DFT results

ordered Al₀.₅In₀.₂₅Ga₀.₂₅Te₀.₂₅Se₀.₇₅ (Cm, #8) by r2SCAN+D3(BJ)-ATM → volume per atom 27.7 Å³/atom